Simulation summary

Al6As5Sb (No. 6) by PBEsol -> calculated largest energy gap near the Fermi level 0.848 eV, calculated ε(lowest unoccupied) − ε(highest occupied) 0.848 eV